Si2CGe (space group Pmn21, orthorhombic) | DFT-PBE | a: 3.442 Å | b: 7.190 Å | lattice parameter c: 4.916 Å | mass per unit volume: 3.844 g/cm3 | average nearest-neighbour interatomic distance: 2.031 Å | shortest nearest-neighbor distance: 1.923 Å
intermetallic PdNi5(100) surface (space group C2/m, monoclinic), 18.6 Å thin film | DFT-PBE | average nearest-neighbour interatomic distance: 2.491 Å | separation of the film's two opposite outermost atomic planes: 16.65 Å | shortest nearest-neighbor distance: 2.444 Å
Mg3ZnO4 (space group P4/mmm), (110) surface, 10.6 Å film | DFT-PBEsol | ionization potential: 4.81 eV
LaYNb2O8 (space group C2), N substituting for O (site 4 of 4), 1 in 16 | DFT-PBE (remark: doubtful) | maximum site-projected spin moment: 0.465 μB
Co3NiSi4 (cobalt nickel silicide) (space group P21, monoclinic) | DFT-PBE | enthalpy of formation: -0.54 eV atom⁻¹
LaGaTe3 (lanthanum gallium telluride) (space group P3m1, trigonal) | DFT-r2SCAN (remark: doubtful) | hole conductivity effective mass (directional harmonic mean): 0.582 mₑ
Janus SnSSe (space group P3m1), sheet, 2 layers | HSE06@PBE (remark: doubtful) | ionization potential: 6.30 eV
GaAl3O6 (gallium aluminum oxide) (space group R3, rhombohedral), neutral Va_O (site 1 of 2), 40-atom supercell, elemental reference states | DFT-r2SCAN | E_form: 6.02 eV
N-melilite (Y2Si3N4O3), (100) surface, 3.8 Å thin film | DFT-r2SCAN | theoretical Eg: 3.12 eV
Al4ZrTiO10 (space group Amm2) | DFT-PBEsol | enthalpy of formation: -3.12 eV atom⁻¹
PtPI (space group P3m1, trigonal), freestanding sheet, 2-layer stack | PBE+D3(BJ) | cleaving energy: 0.81 J m-2
intermetallic Ta2WMo2 (space group I4mm, tetragonal) | PET-OMAD-S (machine-learned potential) | elastic constant C44: 70.98 GPa
intermetallic MoPt(100) surface (space group Pmma, orthorhombic), 4.5 Å thin film | WC | electronic DOS in a window of about ±0.2 eV centered on the Fermi energy: 1.248 states/eV per atom
NbFeSb (niobium iron antimonide) (space group F-43m, cubic), (110) surface, 16.8 Å thin film | PBEsol+U (remark: doubtful: it includes the strain energy of another functional's geometry) | surface formation energy: 2.20 J m-2
Bi2Sb4Se3Te6 (space group C2/m, monoclinic), freestanding sheet, layer number N = 1 | DFT (LDA) | theoretical direct band gap: 1.034 eV
MgO (magnesium oxide) (space group Fm-3m, cubic), F_O, sublattice concentration 1/27 | DFT-PBE | a: 4.276 Å | mean dopant-site bond length (CN = 6): 2.240 Å | relative change in volume per atom: 2.070 %